r2SCAN+rVV10 shifted to the HSE06 gap run on C12H26Br2CaN6O8 (P-1) finished: E_onset (direct absorption, α = 1/μm) = 5.69 eV, calculated absorption threshold measured from the band-gap energy = 0.16 eV, E_onset (direct absorption, α = 10/μm) = 6.05 eV, direct absorption coefficient at 589 nm = 0.00 per μm, ideal solar cell efficiency for a 0.5 μm thick absorber with direct absorption only = 0.0 %
r2SCAN+U+rVV10 run on Cl6 Na1 W1 (C2/c) finished: effective mass of electrons along the crystallographic b axis = 1.6 m_e, electron effective mass along a = 1.7 m_e
r2SCAN shifted to the HSE06 gap run on Rb2Y2SnO6 (C2/m) finished: n(589 nm, E ⊥ ab) = 1.74, refractive index along the a axis at 589 nm = 1.83, refractive index n_b at 589 nm = 1.83
r²SCAN run on Sr2GeSi2 (C2/m) finished: theoretical density = 3.90 g cm⁻³
r²SCAN run on Zr2Ni2InSb (I-42d) finished: compression modulus = 129 GPa
r2SCAN+rVV10 run on defect chalcopyrite HgAl2Te4 finished: VBM-referenced center of mass of the occupied Te 5p partial DOS = -2.15 eV
r2SCAN + SOC run on SrIrF5 (C2/c) finished: bandgap (r2SCAN, SOC included) = 1.20 eV
HSE run on Ag3 F8 Zn2 (C2/m) finished: calculated band gap E_g = 0.72 eV